With DFT-r2SCAN, we obtain for Au2AgSn in Amm2 a lattice constant a of 4.683 Å, a density of 13.49 g/cm³ and a mean distance to the nearest neighbour of 2.879 Å.